Computed values

We ran AM05 on Be2TeS (P-4m2) (remark: doubtful: it includes the strain energy of another functional's geometry) and found that its energy relative to the composition-weighted average of BeTe and BeS in their F-43m forms is 98.96 meV/atom.